Calculated properties

HSE06 on r²SCAN+rVV10 geometries run on substrate-free ZrO2 film with a thickness of 6 cation layers, cut parallel to the (001) plane of the polar Pca21 crystal, polar axis c, with 1 HF taken up on each face per 27 Å² cell, faces named by its polarization as cut (remark: not checked against measurements; the film left that phase as it relaxed, and what it became depends on the search; rough, as the bare film leaves this phase) finished: energy change from the bare film (per HF taken up, negative if favorable) = -2.167 eV
PBEsol on r²SCAN+rVV10 geometries run on a free-standing (100) film of 8 cation layers cut from tetragonal (P42/nmc) Hf0.5Zr0.5O2, indexed on a 3.6 × 3.6 × 5.2 Å cell, Hf and Zr in alternate planes, with 1 NH3 taken up on each face per 37 Å² cell (remark: not checked against measurements; the bare film is only metastable; it may have no barrier to the lower form; only metastable) finished: energy change from the bare film (per NH3 taken up, negative if favorable) = -1.515 eV
LDA on r²SCAN+rVV10 geometries run on a free-standing (101) film of 8 cation layers cut from polar orthorhombic (Pca21) HfO2, polar axis c, with 3 HF taken up on each face per 36 Å² cell (remark: not checked against measurements; includes the effect of the field from its faces' net charge; the bare film is only metastable; it may have no barrier to the lower form; only metastable) finished: energy change from the bare film (per HF taken up, negative if favorable) = -2.222 eV